According to rev-vdW-DF2, adsorbed HO$_2$ on bare Cu(111) (coverage 1.14 per nm², reacted: split into OH (on Cu) and O (on Cu), 1 O-O bond opened) (remark: the same calculation in r2SCAN+rVV10 missed its lab check; other products may be lower) has a reactive adsorption energy E$_{ads}$ vs. gas-phase adsorbate (more negative = stronger binding) of -4.27 eV.
According to HSE06-D3//r²SCAN+rVV10, Hf(NEtMe)4 adsorbed on hydroxylated monoclinic ZrO2(-111), with 4.5 bridging OH per nm² (coverage 0.75 per nm², reacted: HfC12H33N4 (with H from the surface, on O and Zr)) (remark: not checked against measurements; other products may be lower) has a reactive adsorption energy E$_{ads}$ vs. gas-phase adsorbate (more negative = stronger binding) of -2.91 eV.
At the RPBE-D3//r²SCAN+rVV10 level, GaMe adsorbed on α-cristobalite SiO2(101) with 4.9 single silanols per nm² (coverage 0.61 per nm², reacted: split into GaOH (with OH from the surface, unbound) and CH3 (on Si), 1 Ga-C bond opened) (remark: the same calculation in r2SCAN+rVV10 missed its lab check; other products may be lower) shows a reactive adsorption energy E$_{ads}$ vs. gas-phase adsorbate (more negative = stronger binding) of -1.10 eV.
According to rev-vdW-DF2, SiHCl$_3$ adsorbed on W(110)-(2×1)-O with 0.5 ML O in threefold hollows (coverage 0.88 per nm², reacted: split into SiHCl2 (on O) and Cl (on W), 1 Si-Cl bond opened) (remark: not checked against measurements; other products may be lower) has a reactive adsorption energy E$_{ads}$ vs. gas-phase adsorbate (more negative = stronger binding) of -1.40 eV.
According to ωB97M-V//r²SCAN+rVV10, BuPO3H2 adsorbed on Si0.5Ge0.5(100)-(2×1), with one H on each dimer atom (coverage 0.41 per nm², reacted: split into C4H10PO3 (on Si) and H (on Ge), 1 O-H bond opened) (remark: not checked against measurements; one random arrangement of the alloy; other products may be lower) has a reactive adsorption energy E$_{ads}$ vs. gas-phase adsorbate (more negative = stronger binding) of -1.33 eV.
At the rev-vdW-DF2//r²SCAN+rVV10 level, NO on OH/H-terminated Si(100)-(2×1), one of each per dimer, with the OH groups all on one side of the dimer row (coverage 0.85 per nm², reacted: its N on 2 Si, its O on 1 Si, inserted into a surface bond, and in the surface 2 Si-Si bonds opened) (remark: not checked against measurements; other products may be lower) shows a reactive adsorption energy E$_{ads}$ vs. gas-phase adsorbate (more negative = stronger binding) of -1.73 eV.
According to rev-vdW-DF2, N$_2$O adsorbed on a bare CoSi$_2$(111) slab with a Si-Co-Si surface trilayer (coverage 0.91 per nm², reacted: split into N2 (on Co) and O (on Si), 1 N-O bond opened) (remark: not checked against measurements; other products may be lower) has a reactive adsorption energy E$_{ads}$ vs. gas-phase adsorbate (more negative = stronger binding) of -3.18 eV.
According to HSE06-D3//r²SCAN+rVV10, MeOH adsorbed on bare bixbyite Y2O3(111) (coverage 0.52 per nm², reacted: split into CH3O (on Y) and H (on O), 1 O-H bond opened) (remark: other products may be lower) has a reactive adsorption energy E$_{ads}$ vs. gas-phase adsorbate (more negative = stronger binding) of -2.40 eV.
At the r²SCAN+rVV10 level, NO adsorbed on a bare RuAl(110) slab (coverage 1.00 per nm², reacted: split into N (on Al and Ru) and O (on Al and Ru), 1 N-O bond opened) (remark: this method missed its lab check; other products may be lower) shows a reactive adsorption energy E$_{ads}$ vs. gas-phase adsorbate (more negative = stronger binding) of -5.08 eV.
At the r²SCAN+rVV10 level, atomic N adsorbed on hydroxylated anatase TiO2(001), with 4.7 terminal OH per nm² (coverage 0.78 per nm², reacted: NH (with H from the surface, on O and Ti)) (remark: not checked against measurements; the real surface's reconstruction is left out; other products may be lower) shows a reactive adsorption energy E$_{ads}$ vs. gas-phase adsorbate (more negative = stronger binding) of -2.01 eV.
According to vdW-DF2, RuCpEt(CO)2 adsorbed on bare Ru(0001) (coverage 0.99 per nm², reacted: split into RuC8H10O (on Ru) and CO (on Ru), 1 Ru-C bond opened) (remark: the same calculation in r2SCAN+rVV10 missed its lab check; other products may be lower) has a reactive adsorption energy E$_{ads}$ vs. gas-phase adsorbate (more negative = stronger binding) of -1.68 eV.
According to r²SCAN+rVV10, HCl on aminated m-HfO$_2$(001) with 3.8 nm⁻² of bridging NH$_2$ and 3.8 nm⁻² of bridging OH (coverage 0.95 per nm², reacted: split into Cl (on Hf) and H (on O), 1 Cl-H bond opened) (remark: not checked against measurements; the surface is metastable, as it has a lower form; other products may be lower) has a reactive adsorption energy E$_{ads}$ vs. gas-phase adsorbate (more negative = stronger binding) of -1.46 eV.
According to RPBE-D3//r²SCAN+rVV10, SiMe3Cl adsorbed on bare amorphous InGaZnO4 (coverage 0.86 per nm², reacted: split into SiC3H9 (on O) and Cl (on Zn), 1 Si-Cl bond opened) (remark: not checked against measurements; one small patch, and a learned potential made the glass; other products may be lower) has a reactive adsorption energy E$_{ads}$ vs. gas-phase adsorbate (more negative = stronger binding) of -2.27 eV.
At the r²SCAN+rVV10 level, adsorbed MoO$_2$Cl$_2$ on bare Rh(111) (coverage 1.01 per nm², reacted: split into MoO2Cl (on Rh) and Cl (on Rh), 1 Mo-Cl bond opened) (remark: this method missed its lab check; other products may be lower) shows a reactive adsorption energy E$_{ads}$ vs. gas-phase adsorbate (more negative = stronger binding) of -3.25 eV.
At the rev-vdW-DF2//r²SCAN+rVV10 level, O2 adsorbed on Ge(100)-(2×1), with one Cl on each dimer atom (coverage 0.78 per nm², reacted: 2 of its O on 1 Ge, inserted into a surface bond, and in the surface 1 Ge-Ge bond opened) (remark: not checked against measurements; other products may be lower) shows a reactive adsorption energy E$_{ads}$ vs. gas-phase adsorbate (more negative = stronger binding) of -1.18 eV.
At the rev-vdW-DF2 level, adsorbed GeCl$_4$ on bare Mo(110) (coverage 0.89 per nm², reacted: split into Ge (on Mo) and 4 × Cl (on Mo), 4 Ge-Cl bonds opened) (remark: the same calculation in r2SCAN+rVV10 missed its lab check) shows a reactive adsorption energy E$_{ads}$ vs. gas-phase adsorbate (more negative = stronger binding) of -8.32 eV.
According to RPBE, H2O2 adsorbed on bare Ir(111) (coverage 0.98 per nm², reacted: split into OH2 (on Ir) and O (on Ir), 1 O-O and 1 O-H bonds opened and 1 O-H bond formed) (remark: the same calculation in r2SCAN+rVV10 missed its lab check; other products may be lower) has a reactive adsorption energy E$_{ads}$ vs. gas-phase adsorbate (more negative = stronger binding) of -2.54 eV.
According to rev-vdW-DF2//r²SCAN+rVV10, trisilylamine adsorbed on bare α-Al2O3(0001) (coverage 0.73 per nm², reacted: split into Si3NH8 (on Al and O) and H (on Al), 1 Si-H bond opened) (remark: not checked against measurements; other products may be lower) has a reactive adsorption energy E$_{ads}$ vs. gas-phase adsorbate (more negative = stronger binding) of -2.34 eV.
At the ωB97M-V//r²SCAN+rVV10 level, B$_2$H$_6$ adsorbed on a bare MgO(100) slab (coverage 0.71 per nm², reacted: 1 of its B on 2 Mg and 1 O, rearranged, and in the adsorbate 1 B-H bond opened) (remark: not checked against measurements; other products may be lower) shows a reactive adsorption energy E$_{ads}$ vs. gas-phase adsorbate (more negative = stronger binding) of -1.22 eV.
According to vdW-DF2, Cl$_2$ adsorbed on a bare TiN(100) slab (coverage 0.86 per nm², reacted: split into 2 × Cl (on Ti), 1 Cl-Cl bond opened) (remark: the same calculation in r2SCAN+rVV10 missed its lab check) has a reactive adsorption energy E$_{ads}$ vs. gas-phase adsorbate (more negative = stronger binding) of -5.22 eV.
At the r²SCAN+rVV10 level, OH adsorbed on β-Si3N4(0001) with 6.0 OH and 6.0 NH per nm² (coverage 0.67 per nm², reacted: OH2 (with H from the surface, unbound)) (remark: not checked against measurements; the surface is metastable, as it has a lower form; other products may be lower) shows a reactive adsorption energy E$_{ads}$ vs. gas-phase adsorbate (more negative = stronger binding) of -1.19 eV.
At the rev-vdW-DF2//r²SCAN+rVV10 level, CF$_2$ on the fully Si–OH terminated 4H-SiC(0001) surface (coverage 1.02 per nm², reacted: CHF2 (with H from the surface, on O)) (remark: not checked against measurements; an idealized termination; other products may be lower) shows a reactive adsorption energy E$_{ads}$ vs. gas-phase adsorbate (more negative = stronger binding) of -2.40 eV.
At the ωB97M-V//r²SCAN+rVV10 level, SiMe3Cl adsorbed on bare wurtzite ZnO(10-10) (coverage 0.75 per nm², reacted: split into SiC3H9 (on O) and Cl (on Zn), 1 Si-Cl bond opened) (remark: not checked against measurements; other products may be lower) shows a reactive adsorption energy E$_{ads}$ vs. gas-phase adsorbate (more negative = stronger binding) of -2.45 eV.
At the r²SCAN+rVV10 level, F$_2$ on hydroxylated rutile SnO$_2$ (110) with 4.7 on-top OH and 4.7 bridging OH groups per nm² (coverage 0.78 per nm², reacted: split into OHF (with OH from the surface, unbound) and F (on Sn), 1 F-F bond opened) (remark: not checked against measurements; depends on the slab's thickness; other products may be lower) shows a reactive adsorption energy E$_{ads}$ vs. gas-phase adsorbate (more negative = stronger binding) of -2.11 eV.